Computed values

Q: What does rev-vdW-DF2 give for the reaction Rh(hfac)(CO)2* → Rh(hfac)(CO)* + CO* on Rh(111) precovered with 2.5 CH3 per nm² (1.57 nm² cell, hfac: hexafluoroacetylacetonate) (remark: the search may have missed a lower arrangement of the layer)?
A: The stretched Rh-C bond length in the TS geometry (bond breaking) is 2.91 Å, the transition-state imaginary-mode wavenumber with immobile slab atoms, sign dropped is 167 cm⁻¹, the net charge on the adsorbate at the saddle point (Bader partitioning) is -0.96 e and the zero-point vibrational energy correction to the forward reaction barrier is -0.03 eV.